Calculated properties

dissociation of adsorbed HCOOH into adsorbed HCOO and H on PF3-precovered Rh(111) (3.0 PF3 per nm²), 1.01 nm² cell by harmonic transition-state theory on optB88-vdW//rev-vdW-DF2 (remark: the same calculation in rev-vdW-DF2 missed its lab check on clean surfaces' barriers) => log10 of the rate constant of the forward reaction in s⁻¹ at 200 °C 9.8, log10 of the rate constant of the forward reaction in s⁻¹ at 300 °C 10.4, log10 of the rate constant of the forward reaction in s⁻¹ at 400 °C 10.8, log10(k_rev/s⁻¹) at 300 °C, per site at unit coverages 5.2
MoBr4* → MoBr3* + Br* on Si-terminated tetragonal MoSi2(112) with 6.5 Br/nm² preadsorbed, 1.24 nm² cell by harmonic transition-state theory on optB88-vdW//rev-vdW-DF2 (remark: the same calculation in rev-vdW-DF2 missed its lab check on clean surfaces' barriers; the surface itself rearranges; the layer has a lower arrangement that the search missed; the saddle has no imaginary mode on a rigid slab; the layer rearranges into a higher form than its reference, and a lower one may exist; getting through the layer probably has a higher barrier; may be too fast, as any rise to the separated fragments isn't counted) => log10 of the rate constant of the forward reaction in s⁻¹ at 200 °C -8.6, log10 of the rate constant of the forward reaction in s⁻¹ at 300 °C -5.3, log10 of the rate constant of the forward reaction in s⁻¹ at 400 °C -3.0
transfer of one oxygen atom from adsorbed IrO(acac) to the Ir(100) surface to leave adsorbed Ir(acac), acac: acetylacetonate by harmonic transition-state theory on RPBE//rev-vdW-DF2 => log10 of the rate constant of the forward reaction in s⁻¹ at 200 °C 5.5, log10 of the rate constant of the forward reaction in s⁻¹ at 300 °C 6.9, log10 of the rate constant of the forward reaction in s⁻¹ at 400 °C 7.9, log10(k_rev/s⁻¹) at 300 °C, per site at unit coverages 4.3
reaction Al(N(CH3)2)2I* → Al(N(CH3)2)2* + I* on Al/Cu-terminated θ-CuAl2(101) by harmonic transition-state theory on rev-vdW-DF2 (remark: this method missed its lab check on barriers) => log10 of the rate constant of the forward reaction in s⁻¹ at 200 °C 7.8, log10 of the rate constant of the forward reaction in s⁻¹ at 300 °C 8.7, log10 of the rate constant of the forward reaction in s⁻¹ at 400 °C 9.4, log10(k_rev/s⁻¹) at 300 °C, per site at unit coverages 9.7, log10 of the reactive uptake coefficient per gas-surface collision at T = 300 °C 0.0
dissociation of adsorbed CH3CH2I into adsorbed CH3CHI and H on CH3-precovered Ru(0001) (5.9 CH3 per nm²), 1.02 nm² cell by harmonic transition-state theory on rev-vdW-DF2 (remark: this method missed its lab check on clean surfaces' barriers; the barrier may be too high, as the path starts above the reactants' lowest state) => log10 of the rate constant of the forward reaction in s⁻¹ at 200 °C 3.8, log10 of the rate constant of the forward reaction in s⁻¹ at 300 °C 5.2, log10 of the rate constant of the forward reaction in s⁻¹ at 400 °C 6.2
elementary step Si2Cl6(ads) → SiCl2SiCl3(ads) + Cl(ads) on NiSi(111) terminated by both Ni and Si, at a 1-dimethylamino-2-propoxide precoverage of 1.9 nm⁻², 1.54 nm² cell, dmap: 1-dimethylamino-2-propoxide by harmonic transition-state theory on optB88-vdW//rev-vdW-DF2 (remark: the same calculation in rev-vdW-DF2 missed its lab check on clean surfaces' barriers; the layer has a lower arrangement that the search missed; the saddle is mainly another motion than the bond's breaking; may be too fast, as any rise to the separated fragments isn't counted) => log10 of the rate constant of the forward reaction in s⁻¹ at 200 °C 8.4, log10 of the rate constant of the forward reaction in s⁻¹ at 300 °C 9.0, log10 of the rate constant of the forward reaction in s⁻¹ at 400 °C 9.5, decadic logarithm of the reactive sticking coefficient at 300 °C in the absence of blocking by the layer -1.5
COOH* dissociation to CO2* + H* on the HfN(100) surface exposing both Hf and N by harmonic transition-state theory on RPBE//rev-vdW-DF2 => log10 of the rate constant of the forward reaction in s⁻¹ at 200 °C 0.9, log10 of the rate constant of the forward reaction in s⁻¹ at 300 °C 3.0, log10 of the rate constant of the forward reaction in s⁻¹ at 400 °C 4.4, log10(k_rev/s⁻¹) at 300 °C, per site at unit coverages -3.4
elementary step Mo(N(CH3)2)4(ads) → Mo(N(CH3)2)3(ads) + N(CH3)2(ads) on an Mo(321) surface precovered by 13.2 O per nm², 1.67 nm² cell by harmonic transition-state theory on rev-vdW-DF2 (remark: this method missed its lab check on clean surfaces' barriers; the layer has a lower arrangement that the search missed) => log10 of the rate constant of the forward reaction in s⁻¹ at 200 °C 12.6, log10 of the rate constant of the forward reaction in s⁻¹ at 300 °C 12.6, log10 of the rate constant of the forward reaction in s⁻¹ at 400 °C 12.6, decadic logarithm of the reactive sticking coefficient at 300 °C in the absence of blocking by the layer 0.0